BiSc6O12 (R-3); DFT-PBEsol; a-axis lattice constant 9.376 Å; c lattice constant 8.718 Å
Sn2Al2La3(1 0 0) (Immm), 11.0 Å slab; DFT-HSE06; calculated E_g 0.00 eV
ZnRu5Nb4(1 1 0) (P4/mmm), 6.7 Å slab; vdW-DF2; average DOS within approximately ±0.2 eV of the Fermi level 0.761 states/eV per atom
MnUO4 (Imma), neutral U vacancy, 24-atom supercell; DFT-HSE06; calculated HOMO-LUMO gap 0.000 eV; net μ_spin per cell 14 μ_B; maximum spin magnetic moment on a single atom 3.616 μ_B
Cr5Fe3 (Cmmm), (010) surface, 3.9 Å film; PBEsol+DMFT; largest persistent d-electron local moment in the paramagnet 2.197 μ_B; max. d-shell μ_inst 2.588 μ_B
TiZr2N(0 1 0) (Immm), 6.1 Å slab; DFT-PBEsol; specific surface energy 1.96 J/m^2
NaP2SbS6 (P21); DD-r2SCANH; calculated widest gap in the density of states around E_F 3.530 eV; calculated HOMO-LUMO gap 3.530 eV
ScRbTe2 (P63/mmc); r2SCAN+D3(BJ); m_e* 0.65 m_0
Ge2O3, neutral Ge vacancy (3-fold site) in a sheet, supercell of 30 atoms, under germanium-rich conditions; PET-MAD-S 1.6+D3(BJ) (machine-learned potential); formation enthalpy 3.63 eV
AgSr5O6(0 1 0) (C2/m), 10.5 Å slab; DFT-PBEsol; E_vac − E_F 2.50 eV
SbSeCl (C2/m), two-dimensional structure, 4 ML; mTASK; electron affinity (EA) 4.19 eV
Ca5As4P4 (C2/m); DFT (LDA); polycrystalline transverse sound velocity 3.338 km/s; elastic Debye temperature θ_D 388.7 K
InMgCa(1 0 0) (Pnma), 7.7 Å slab; SCAN+rVV10; average DOS within approximately ±0.2 eV of the Fermi level 0.574 states/eV per atom
K3HWOS4 (Pmn21), Nb substituting for W, 1 in 4; DFT-r2SCAN; a-axis lattice constant 9.627 Å; b 6.423 Å; c lattice constant 8.139 Å; mean separation between the doped site and its nearest neighbour (NN) 1.771 Å; ΔV_atom/V_atom 0.306 %
AuKI4O12 (P1); DFT-r2SCAN; a-axis lattice constant 5.745 Å; b 7.256 Å; c lattice constant 8.152 Å
VMo3Se3Te5 (P3m1), substitutional Al on the Mo site (site 2 of 3), sublattice concentration 1/9; r2SCAN+rVV10; average DOS within approximately ±0.4 eV of the Fermi level 0.282 states/eV per atom; spin polarization near the Fermi level 1.66 %; net μ_spin per cell 5.329 μ_B; maximum spin magnetic moment on a single atom 1.166 μ_B